r2SCAN+rVV10 gives a perovskite SrTiO3/SrHfO3 (110) superlattice (1 cation planes alternating with 3, P21 cell under zero external stress) (remark: not checked against measurements) a maximum displacement of oxygen atoms from their ideal sites of 0.43 Å.
PBEsol on r2SCAN geometries gives vacancy-mediated migration of Sn in trigonal tungsten semicarbide in P-31m, no. 162 (occupying the W lattice site, associated with a missing W atom) (remark: not checked against measurements; activation energies built on it missed their lab check) an E_m in the (001) plane of 3.82 eV, an E_m (3D), upper bound of 4.03 eV and a highest saddle-point energy for solute jumps, relative to the most stable solute–vacancy pair of 3.82 eV.
ωB97X-D3(BJ) predicts that the saddle point for the gas-phase W(OH)2Cl3 + H2O → W(OH)3Cl2 + HCl protonolysis reaction (reaction path with 2S+1 = 2) has an abs(ν_imag) of 386 cm⁻¹, a net Hirshfeld charge on the first reactant moiety of -0.02 e and an α minus β electron population on the first reactant's atoms of 0.99.
rev-vdW-DF2 gives an ordered monolayer of the alcohol C12H26O (R-OH → RO* + ½ H2, R = dodecyl) on clean Ag(111) (5.56 molecules/nm², 2 per cell) (remark: not checked against measurements) a monolayer formation energy per molecule from the uncoated substrate and the vapor (negative values favorable) of -0.66 eV, an area-normalised energy of reaction between the uncoated substrate and the vapour (negative when exothermic) of -3.7 eV/nm² and a substrate work function before coating of 4.77 eV.
rev-vdW-DF2 gives substitutional Re on the In site in freestanding InSe monolayer (remark: a lower bound, as the guest's own compounds aren't counted; not checked against measurements) a defect formation energy in the neutral charge state, In-rich limit, hcp Re reference of 3.88 eV and a defect formation energy in the neutral charge state, Se-rich limit, hcp Re reference of 2.99 eV.
r2SCAN gives Sb on Hf's site in HfZrO4 in Pc (net spin 0 μB at charge +1 and 1 μB at charge 0) (remark: one charge is never the lowest (negative U); the host also self-traps holes; such values missed their lab check) a PL FWHM (0 K, hole capture, initial charge 0) of 0.55 eV.
binary-encounter-Bethe (BEB) theory on Hartree-Fock orbitals with an ωB97M-V threshold gives gaseous BMe2(dmae) (name: (2-dimethylaminoethoxy)dimethylborane) (remark: not checked against measurements) a total electron ionization cross section at 70 eV of 21.3 Å², a total electron ionization cross section at 100 eV of 21.0 Å², a total electron ionization cross section at 200 eV of 16.9 Å², a total electron ionization cross section at 500 eV of 10.0 Å² and a total electron ionization cross section at 1000 eV of 6.10 Å².
r2SCAN-D4//ωB97X-D3(BJ) gives the product complex of the gas-phase protolysis Ir(Me-amd)(CO)2 + HI → IrI(CO)2 + HMe-amd (singlet; HMe-amd: N,N'-dimethylacetamidine, Me-amd: N,N'-dimethylacetamidinate) (remark: not checked against measurements) a 298 K enthalpy referenced to the isolated reactants of -152.8 kJ/mol.
r2SCAN gives a Si dangling bond (backed by three N) with P in place of the Si near the interface of Si3N4 on the polar faces of Al0.25Ga0.75N (5.1 Å into the amorphous Si3N4 from interface 2, the N face, (000-1), of Al0.25Ga0.75N against Si3N4) (remark: one site in one model; one charge is only metastable; the glass itself may hold the carrier; a nearby site is lower; a lower state of another sort isn't counted; the same calculation in HSE06 missed its lab check) a (+1/0) charge transition level above the VBM of Al0.25Ga0.75N of 0.70 eV.
RPBE//rev-vdW-DF2 predicts that the reaction Hf(CH3O)* → Hf* + CH3O* on Si-terminated HfSi(210) (axes b < c < a) (remark: this method puts whole depositions too far uphill) has a reaction energy relative to isolated adsorbed species, without coadsorbate interactions of 0.83 eV.
ωB97X-D3(BJ) predicts that the gas-phase reaction CoCp(CO)2 + SiF(OSiH3)3 → CoF(CO)2 + Si(OSiH3)3(cyclo[CHCHCHCHCH]) (second reactant: a molecular model of a fluoride; surface modeled: silica) (remark: another of the model's groups binds in the highest saddle, which may lie too low) has a transition-state entropy at 298 K and 1 bar relative to the separated reactants, triplet path, step 2 of 2 of -194.1 J/(mol K) and a zero-point contribution to the transition-state enthalpy relative to the separated reactants, triplet path, step 2 of 2 of -5.1 kJ/mol.
r2SCAN+rVV10 predicts that Ba-substituted Pbca Hf0.5Zr0.5O2 (antipolar orthorhombic), Ba/(all cations) = 6.25%, compensating O vacancy site fraction = 3.12% (epitaxial constraint: polar phase (111), biaxial strain +2%, orientation of lowest energy for this phase, 1 SQS, Hf15Zr15Ba2O62) (remark: not checked against measurements) has a shortest pseudocubic lattice parameter of 5.055 Å, a b_pc (a_pc ≤ b_pc ≤ c_pc) of 5.172 Å and a longest edge of the pseudocubic cell of 5.334 Å.
LC-ωPBE-D3(BJ)/SMD//B3LYP-D4 gives the aqueous oxidation of the Si-B bond of SiH2(OH)-BH3⁻ (a cluster model of boron-doped silicon) by H2O2 with HF (one-step oxidation by 1 molar preassociated etchant with 3 added explicit waters) (remark: this method missed its lab check; another of the molecules may react from a side branch more easily; B3LYP-D4 and ωB97M-V disagree, so the saddle may be misplaced) a Δ‡G at 25 °C (greatest increase from the reactants or any preceding local minimum) of 160.5 kJ/mol and a log10 of the per-bond transition state theory rate in s⁻¹ at 25 °C with 1 M preformed etchant complex of -15.3.
LAK on r2SCAN geometries predicts that a Zn atom (bonded to 4 O; 3.91 Å from the defect) at interstitial H (charge -1; as H on metal; nearest metals Zn at 1.6 Å, Zn at 1.7 Å, Zn at 2.4 Å, Zn at 2.4 Å and Zn at 3.0 Å) in amorphous gallium zinc oxide with an atomic Ga:Zn ratio of 1:5 (remark: such values missed their lab check; a learned potential made the glass; usually not the lowest form at this charge) has a C_Q (e²qQ/h) of ⁶⁷Zn of 26.7 MHz.
TASK on r2SCAN geometries gives InN in the P63mc structure containing 4.5×10²⁰ tellurium impurities per cubic centimeter on 1.39% of the nitrogen lattice positions (periodic neutral impurities, r2SCAN lattice of the undoped host, spin-orbit coupling neglected) (remark: the same calculation in HSE06 missed its lab check) a calculated shift in band-gap energy when the undoped host is given as many electrons, balanced by a uniform positive background charge of -0.024 eV, an optical band gap widening (undoped host, same electron concentration, jellium background) of 1.263 eV, an optical effective mass of the undoped host with the same number of electrons added in a jellium background of 0.307 m_0 and an intraband plasma frequency of the pure host at equal electron doping with a homogeneous neutralizing background of 1.41 eV.
r2SCAN-D4//ωB97X-D3(BJ) gives the entrance-channel complex of the gas-phase RuCl4 + N2H4 → Ru(NH2)2Cl4 oxidative addition (multiplicity = 1) (remark: not checked against measurements; a ground state's spin is unsure; spin-contaminated) a 298 K enthalpy referenced to the isolated reactants of -129.0 kJ/mol.
PBE0-D3(BJ)/SMD//B3LYP-D4 gives the Si–O bond-breaking reaction of HF with the hafnium silicate cluster SiF3-OHf(OH)3 in water (extra explicit waters: 3, etchant: 1 M, mechanism: associative) (remark: this method missed its lab check; the metal has fewer neighbors than in many solids, so may react far more easily than its film; the metal may hold too few waters; forms with a further bridge, which can be much lower, were left out) a Δ‡G at 25 °C (greatest increase from the reactants or any preceding local minimum) of 39.0 kJ/mol and a per-bond log10 TST rate (rate in s⁻¹) for 1 M etchant at T = 25 °C of 6.0.
r2SCAN gives a C dangling bond (backed by three Si) with added OH near the interface of Al2O3 on 4H-SiC(0001) (interface 2 (Al2O3 on the carbon face, (000-1), of 4H-SiC), 1.0 Å into the 4H-SiC) (remark: one site in one model; the site was built around H, so may be tight; a lower structure may be missing; includes a wider rearrangement of the stack; involves a charge that breaks a bond of the interface's own; its depth differs with its charge; not checked against measurements) a passivation reaction energy (negative if exothermic) exchanging atoms with O2 molecules and H2 molecules (Fermi level at mid-gap of 4H-SiC) of -4.30 eV and an energy of passivation by H2O with release of 1/2 H2 (exothermic if negative), Fermi level at mid-gap of 4H-SiC of -1.81 eV.
r2SCAN predicts that a Ga atom (bonded to 4 O at 1.82 to 1.88 Å) in amorphous In-Ga-Zn oxide (In:Ga:Zn = 5:1:3) (defect-free, quenched sample 5) (remark: such values missed their lab check; a learned potential made the glass) has a ⁷¹Ga quadrupole coupling constant (C_Q) of -9.2 MHz and an electric field gradient asymmetry parameter of 0.10.
PBEsol on r2SCAN geometries gives vacancy-mediated migration of Re in cubic rhodium aluminide in Pm-3m, no. 221 (occupying the Rh lattice site, associated with a missing Rh atom) (remark: not checked against measurements) an impurity–vacancy binding energy (positive if attractive) of -0.07 eV.
r2SCAN on HSE06 geometries predicts that C on the Si site complexed with a Cl-for-C substitution in 4H-silicon carbide in P6_3mc, no. 186 (4H polytype, charge +2, spin 1/2, on the hexagonal site of Si and the quasi-cubic site of C, about Cs symmetry, nucleus: C with 1 C at 1.57 Å and 3 Si at 1.91 to 1.95 Å, 1.57 Å from the atom with the most spin, mean of 2 alike) (remark: in a test radical the isotropic part was over 25% off the all-electron value) has an isotropic HFCC for ¹³C of -14.5 MHz and a ¹³C anisotropic hyperfine parameter b (A∥ = a + 2b) of 1.44 MHz.
r2SCAN predicts that a Be-for-Ga substitution complexed with H in an interstitial position in wurtzite gallium(III) nitride in P6_3mc, no. 186 (charge 0, atom: N with 1 H at 1.01 Å and 3 Ga at 1.94 Å, 1.0 Å from the defect) has a QTAIM atomic charge of N in the ground state of -1.47 e and a change in N Bader charge relative to the perfect crystal of 0.14 e.
r2SCAN+rVV10//rev-vdW-DF2 gives the splitting of surface-bound Co(CH2CHCH2)(CO)3 into adsorbed Co(CH2CHCH)(CO)3 and one hydrogen adatom on the silicon-terminated (111) face of CoSi2 precovered with 6.1 iodine atoms per square nanometer (simulation cell of 1.49 nm² in the surface plane) (remark: the same calculation in rev-vdW-DF2 missed its lab check on clean surfaces' barriers; the barrier may be far too high, as the path may not begin at the reactant's lowest pose; the layer rearranges into a higher form than its reference, and a lower one may exist; the search may have missed a lower arrangement of the layer; it binds differently on the clean surface) a ΔΔE_TS (covered − clean, each vs. gas phase) of 1.60 eV.
HSE06 gives a Re-for-Hf substitution in hafnon (hafnium orthosilicate) a nearest-neighbour Re–O distance, charge state 0 of 2.03 Å, a magnitude of the Re displacement from its lattice site for defect charge 0 of 0.34 Å, a nearest-neighbour Re–O distance, charge state -1 of 2.09 Å, a magnitude of the Re displacement from its lattice site for defect charge -1 of 0.00 Å, a nearest-neighbour Re–O distance, charge state -2 of 2.09 Å and a magnitude of the Re displacement from its lattice site for defect charge -2 of 0.62 Å.
HSE06 predicts that a Bi substitutional complexed with a Se substitutional in diamond cubic silicon in Fd-3m, no. 227 (total magnetic moment 0 μB for q = +1 and 1 μB for q = 0) (remark: it has rearranged away from the named sites; from an extrapolated curve; such barriers missed their lab check, and real ones can be far lower) has a classical electron trapping barrier from configuration-coordinate potential energy curves, defect charge +1 before capture of 0.05 eV.
r2SCAN ΔSCF gives a Ga atom (neighbours O at 1.87, 1.92, 2.02 and 2.12 Å; H at 1.63 Å; nearest metal In at 3.02 Å; 1.63 Å from the defect) at an O vacancy holding one H (charge +1; as H on metal; the missing O was bonded to 1 In and 2 Ga; nearest metals Ga at 1.6 Å, In at 2.5 Å, Ga at 2.8 Å, Ga at 2.8 Å and In at 3.2 Å) in a-In–Ga–Zn–O with cation ratio In:Ga:Zn = 2:3:1 (remark: not checked against measurements; a learned potential made the glass; includes a lasting rearrangement of the glass; without the cell's charged background, about 0.2 eV higher per unit of positive charge) a Ga 2p BE shift vs. mean Ga BE of the defect-free film of 0.12 eV.
rev-vdW-DF2 gives the band of the symmetric W-C stretch of C bonded to Mo, O and three W (mixed with the skeletal bend at C bonded to Mo, O and three W; the lower in wavenumber of 2 such; one mode per cell) at the reacting site after the step Mo(CO)6 → Mo(CO)5* + CO* on clean W(110) (lateral cell size 1.1 nm²) (remark: the product may have lower forms) a mean length of the bonds involved in the stretch of 2.215 Å.
r2SCAN+rVV10 gives the band of the Hf-F stretch of F bonded to three Hf (mixed with the skeletal bend at Hf bonded to four F and three O; skeletal bend at Hf bonded to five F and three O; 3 modes per cell) on fluorinated monoclinic HfO2(-111), with 18.3 F per nm² (lateral cell size 1.3 nm²) (remark: not checked against measurements; less sure, as it couples to atoms that were held) an infrared intensity per cell for polarization perpendicular to the surface of 0.0 km/mol.
rev-vdW-DF2 predicts that an ordered monolayer of the phosphonic acid C12H24F3O3P (R-PO(OH)2 → RPO3H* + ½ H2, R = 12,12,12-trifluorododecyl) on clean Al(111) (4.84 molecules/nm², 1 per cell) (remark: this kind of calculation missed its lab check) has a coating thickness t (highest atom of the surface before coating to highest atom of the monolayer, H ignored) of 17.2 Å.
DD-r2SCAN + one-dimensional multiphonon theory with HSE06 coupling gives a Mo-for-Ga substitution in zinc-blende gallium(III) arsenide in F-43m, no. 216 (total magnetic moment 1 μB for q = 0 and 0 μB for q = -1) (remark: the spin is unsure; other routes probably dominate; depends on where the coupling is taken; such values missed their lab check badly, and real capture can be far faster) an electron capture cross-section σ_n at 300 K via direct multiphonon emission, defect charge q = 0 before capture of 1.9e-20 cm².
r2SCAN predicts that CdTe in F-43m (in hydrostatic tension) has an interatomic distance of the most elongated Cd-Te neighbor pair at 0% average linear strain of 2.838 Å, an interatomic distance of the most elongated Cd-Te neighbor pair at 0.8% average linear strain of 2.860 Å, an interatomic distance of the most elongated Cd-Te neighbor pair at 2% average linear strain of 2.895 Å, an interatomic distance of the most elongated Cd-Te neighbor pair at 4% average linear strain of 2.951 Å, an interatomic distance of the most elongated Cd-Te neighbor pair at 6% average linear strain of 3.008 Å and an interatomic distance of the most elongated Cd-Te neighbor pair at 8% average linear strain of 3.065 Å.
rev-vdW-DF2 predicts that (CH3)2NNH2* dissociation into CH3N(CH2)NH2* + H* on the Mo(110) surface at an acac coverage of 2.3 nm⁻² (1.75 nm² cell, acac: acetylacetonate) (remark: this method missed its lab check on clean surfaces' barriers; the layer has a lower arrangement that the search missed) has a reaction barrier measured from the adsorbed reactant of 0.48 eV.